Simulation summary

With r²SCAN, we obtain for Se substituting for P (next to 4 Ga) in Ga4Al2P3As3 (space group P-4m2) (16.7% Se) a cell length a of 3.970 angstrom, a cell length c of 16.69 angstrom, an average nearest-neighbor distance at the 4-coordinate dopant site of 2.538 angstrom and a lattice volume change on a per-atom basis of 1.742 %.

Calculations on ordered CdSe0.5Te0.5 (space group No. 122) with r²SCAN yield a cell length a of 6.349 angstrom and a cell length c of 12.68 angstrom.

Calculations on Y2Zn5Si (space group No. 11) with r²SCAN yield a cell length a of 4.239 angstrom, a unit-cell parameter b of 8.697 angstrom and a cell length c of 8.114 angstrom.

With r²SCAN, we obtain for SrCaNI (space group No. 186) a cell length a of 3.906 angstrom and a cell length c of 15.03 angstrom.

With r²SCAN, we obtain for Sb on the Se site (next to 1 Cu, 2 Mn and 1 Rh) in CuMnRhSe4 (space group No. 74) (sublattice concentration 1/16) (remark: not the ground state) a cell length a of 7.267 angstrom, a unit-cell parameter b of 7.434 angstrom, a cell length c of 10.36 angstrom, an average nearest-neighbor distance at the 4-coordinate dopant site of 2.621 angstrom and a lattice volume change on a per-atom basis of 0.965 %.

With r²SCAN, we obtain for Cu on the Ag site in AgAsO3 (space group No. 148) (sublattice concentration 1/8) a cell length a of 4.901 angstrom, a cell length c of 17.19 angstrom, an average nearest-neighbor distance at the 3-coordinate dopant site of 1.958 angstrom and a lattice volume change on a per-atom basis of -0.004 %.

Calculations on Fe on the vanadium site in Hf2TiV2S10 (space group No. 164) (sublattice concentration 1/6) with r2SCAN+rVV10 yield a cell length a of 3.480 angstrom, a cell length c of 28.48 angstrom, an average nearest-neighbor distance at the 6-coordinate dopant site of 2.373 angstrom and a lattice volume change on a per-atom basis of 0.481 %.

Calculations on BaV2O6 (barium metavanadate) (space group No. 12) with GGA-PBEsol yield a cell length a of 11.75 angstrom, a unit-cell parameter b of 3.731 angstrom and a cell length c of 7.453 angstrom.